Computed values

- K₂Na₄I₅Cl [C2/m, no. 12], [010], [001] shear strain component = +2.4%: DFT-HSE06 electron effective mass 0.32 m0